First-principles data

| crystal | symmetry | system | method | remark | result |
|---|---|---|---|---|---|
| (CH$_{3}$)$_{3}$CN* on W(110) | - | 1.14 nm² cell | optB88-vdW//rev-vdW-DF2 | not checked against measurements | average formation energy per adsorbate at a coverage of 0.9 nm⁻², relative to gas-phase CH$_{4}$, NH$_{3}$ and H$_{2}$ 0.48 eV; average formation energy per adsorbate at a coverage of 1.8 nm⁻², relative to gas-phase CH$_{4}$, NH$_{3}$ and H$_{2}$ 0.47 eV; average formation energy per adsorbate at a coverage of 2.6 nm⁻², relative to gas-phase CH$_{4}$, NH$_{3}$ and H$_{2}$ 0.52 eV; average formation energy per adsorbate at a coverage of 3.5 nm⁻², relative to gas-phase CH$_{4}$, NH$_{3}$ and H$_{2}$ 0.59 eV |
| O_i in a-In-Ga-Zn-O (In:Ga:Zn = 1:1:4) | - | at a site where it rests at charge 0 as a peroxide ion, with O bonded to Zn at 1.94 Å, Zn at 2.02 Å, Zn at 2.26 Å, and O bonded to In at 2.11 Å, In at 2.19 Å | HSE06 (relaxed in HSE06) | a learned potential made the glass; not checked against measurements, and a related check on crystals missed; one site in one model | transition level ε(0/-) measured down from the CBM 0.15 eV; transition level ε(-/2-) measured down from the CBM 1.48 eV; transition level ε(0/2-) measured from the VBM 1.61 eV; transition level ε(0/-) measured from the VBM 2.27 eV; transition level ε(-/2-) measured from the VBM 0.94 eV |
| Si(001)-(2×1) with H on the surrounding sites and one P atom in the nearest non-bonded equivalent top-layer site | - | reaction Cl* + H* → HCl(g) (recombinative desorption) at neighbouring atoms of two dimers in one row (Si-Cl and Si-H), no H on P, 2.36 nm² cell | r2SCAN+rVV10 | this method missed its lab check on barriers; a lower path may exist | E$_{act}$ 2.98 eV; reverse barrier from the adsorbed products 0.04 eV; max(E$_{j}$ − E$_{i}$) over all states i and later states j of the reaction path, including the desorbed state 3.14 eV |
| bare Cu(111) | - | ordered monolayer of the sulfonic acid C12H26O3S (R-SO3H → RSO3* + ½ H2, R = dodecyl) | rev-vdW-DF2 | not checked against measurements; a small difference, which magnifies errors | energy change per molecule added on taking the packing density from 3.64 to 4.55 per nm² (negative if energy is released) -2.3 eV; energy change per molecule added on taking the packing density from 4.55 to 5.21 per nm² (negative if energy is released) -1.4 eV |
| Al | Fm$\bar{3}$m, #225 | cleavage through a sheet of Zr on Al sites in the (111) plane, 3.63 Zr per nm² or 1 per 4 primitive cells of the plane, neutral cell, cut between atomic planes 2.30 Å apart, with Zr in the crystal before cleaving | r²SCAN | - | Zr Bader charge 0.78 e; shortest zirconium-aluminum distance 2.82 Å; length increase ΔL perpendicular to the sheet 0.17 Å |
| wurtzite GaN | P63mc | Ge on Ga's site, in its lowest form at each charge | HSE | not checked against measurements | relaxation volume of the defect with charge +1, electron chemical potential at the VBM -0.8 Å³; charge-state +1 relaxation volume, Fermi level pinned to the conduction band edge 5.3 Å³; dE_f/dε_∥ ((001) biaxial strain, tension positive, charge state +1, E$_{F}$ = E$_{VBM}$) -8 meV/%; dE^f/dε under [100] uniaxial tension, charge state +1, E$_{F}$ = E$_{V}$ -3 meV/% |
| otherwise uncovered (10$\bar{1}$0) surface of AlN | - | reaction H* + H* → H2(g) (recombinative desorption) at two bonded surface atoms (Al-H and N-H), 1.23 nm² cell | transition-state theory on rev-vdW-DF2//r2SCAN+rVV10 | r2SCAN+rVV10 missed its lab check on barriers | common logarithm of the reaction rate constant over the barrier (s⁻¹) at T = 1100 °C 7.0; common logarithm of the reaction rate constant over the barrier (s⁻¹) at T = 1350 °C 8.0; common logarithm of the reaction rate constant over the barrier (s⁻¹) at T = 1600 °C 8.7 |
| Au | Fm-3m | free-standing 3.06 nm thick (110) film, 21 atomic layers, 300 K, current along [001] | RPBE on rescaled r2SCAN geometries | not checked against measurements | width-normalized ballistic conductance 28.7 G₀/nm; ballistic conductance normalised to cross-sectional area 0.714 ×10¹⁵ S/m²; ballistic G/A as a fraction of the bulk value 0.851; fraction of bulk conductivity at the same constant scattering time 0.736 |
| gas-phase reaction HfCl2 → HfCl + Cl | - | - | ωB97M(2)//PBE0-D3(BJ) | not checked against measurements; spin-orbit coupling is treated only roughly | reaction enthalpy for bond cleavage at 298 K 521.2 kJ/mol |
| Ru(PF$_{3}$) on the Ru/Si-terminated CsCl-type RuSi(110) surface | - | - | rev-vdW-DF2 | - | net QTAIM charge on the adsorbate -0.72 e; work-function difference between the surface with and without the adsorbate, one adsorbate per 0.97 nm² 0.29 eV; highest harmonic wavenumber of the adsorbate 797 cm^-1 |
| gas-phase ion-pair formation e⁻ + Nb(OMe)2 → Nb(OMe)⁺ + OCH3⁻ + e⁻ | - | - | r2SCAN-D4//ωB97X-D3(BJ) | not checked against measurements | 0 K thermochemical threshold energy 9.77 eV |
| a-InGaZnO (In:Ga:Zn = 2:1:1) | - | Ga atom (bonded to 4 O; 3.38 Å from the defect) at an O vacancy (charge 0; the missing O was bonded to 1 In, 1 Ga and 1 Zn; nearest metals Ga at 1.5 Å, In at 1.9 Å, Zn at 2.5 Å, Ga at 3.4 Å and Zn at 3.5 Å) | LAK on r2SCAN geometries | such values missed their lab check; a learned potential made the glass | C_Q (e²qQ/h) of ⁷¹Ga 16.7 MHz |
| germanium (100) surface, initially bare with p(2×2) buckled dimers, with 7.8 × 10¹⁴ F atoms/cm² adsorbed | - | 1.28 nm² cell | r2SCAN+rVV10 | a rebuilt layer, which a real surface needn't reach; from a provisional projection | ⟨ICOHP⟩ of intact Ge–Ge back bonds, before modification, surface Ge sites taking up 1 added F -4.95 eV; average back-bond ICOHP to Ge after surface modification (unbroken bonds, surface Ge with 1 added F) -5.01 eV |
| bare Mo(110) | - | H2O adsorbed on a full inhibitor layer of aniline (bound by aniline → C6H6N* + ½ H2; 2.6 per nm²), 1.54 nm² cell | r2SCAN+rVV10 | this method missed its lab check on layers' densities and losses | E$_{ads}$ of the molecule (negative = bound) -0.29 eV |
| amorphous InGaZnO4 | - | interstitial H (charge 0; as H on metal; nearest metals Zn at 1.9 Å, In at 2.7 Å, Ga at 2.9 Å, Ga at 3.2 Å and In at 3.2 Å) | LAK on r2SCAN geometries | not checked against measurements; a learned potential made the glass; the structure isn't a minimum in HSE06; this form is never the stable one in HSE06 | standard deviation of the full EPR spectrum due to In, Ga and H hyperfine splittings 21.5 mT; RMS field spread σ$_{B}$ of the whole In, Ga and H EPR hyperfine pattern about its center of gravity (largest single-nucleus contribution excluded) 8.7 mT; participation ratio (PR) of the spin density as a fraction of a roughly 170-atom cell 0.025 |
| uncovered amorphous HfO$_{2}$ surface | - | reaction Hf(HCOO)* + HCOOH(g) → Hf(HCOO)2* + H* (on O) at a top Hf atom (originally bonded to 5 O), 1.19 nm² cell | RPBE//r2SCAN+rVV10 | not checked against measurements; a state may be metastable; one patch of a glass that a learned potential made | energy of reaction for ligand uptake -0.41 eV |